DFT results

Task: estimate the r²SCAN result for a neutral vacant Zn site (Va(Zn)) in ordered ZnSe0.875S0.125 (space group F-43m) (16e site (0.13, 0.13, 0.13), under Zn-rich conditions).
Answer: energy of formation 3.76 eV